CdZn5S6 [P3m1], neutral point defect Va_S (site 1 of 6), 36-atom cell, from the pure elements
functional: PBEsol
energy of formation: 3.73 eV

MgTiO3, neutral point defect Va_O in a sheet, 30-atom cell, from the pure elements
functional: PBEsol
energy of formation: 5.69 eV

C15 ZrMo2, neutral point defect Va_Zr, 24-atom cell, Zr-rich
functional: PBEsol
energy of formation: 5.69 eV

Cd2SSe [P3m1], neutral point defect Se_S, 36-atom cell, from the pure elements
functional: PET-MAD-S 1.6 (machine-learned potential)
energy of formation: 0.12 eV

LiAuS [Fddd], neutral point defect Va_S, 24-atom cell, from the pure elements
functional: SevenNet-l3i5 (machine-learned potential)
energy of formation: 2.05 eV

WMoS3Se [P3m1], neutral point defect Se_S (site 3 of 3), 24-atom cell, from the pure elements
functional: r2SCAN+D3(BJ)
energy of formation: 0.53 eV

Ta2O5 [Pbam], neutral point defect Va_O (site 3 of 3), 28-atom cell, O-rich
functional: r²SCAN
remark: doubtful: it includes the strain energy of another functional's geometry
energy of formation: 6.52 eV

WSeTe [P6_3mc], neutral point defect Va_W, 24-atom cell, from the pure elements
functional: rev-vdW-DF2
energy of formation: 2.99 eV

SiGe [Imm2], neutral point defect Li_i, under -1.2% of biaxial strain in the (110) plane, 32-atom cell, Si-rich
functional: MACE-MPA-0 (machine-learned potential)
energy of formation: 0.00 eV

InAlN2 [Pmn2_1], neutral point defect In_i, 32-atom cell, from the pure elements
functional: SevenNet-l3i5 (machine-learned potential)
energy of formation: 6.67 eV

SnSi2Ge3 [Cm], neutral Ge-on-Si antisite (site 3 of 4), 36-atom cell, from the pure elements
functional: MACE-MPA-0 (machine-learned potential)
energy of formation: -0.11 eV

LaGaO3 [Imma], neutral point defect Ga_La, 30-atom cell, from the pure elements
functional: optB88-vdW
remark: doubtful: it includes the strain energy of another functional's geometry
energy of formation: 6.16 eV